Calculated properties

formula  symmetry  theory  volume per atom [Å^3/atom]
SnZnO2  P4/mmm, #123  MACE-MPA-0 (machine-learned potential)  13.8
Al3NPSb  Cm, #8  PET-MAD-S 1.6 (machine-learned potential)  18.5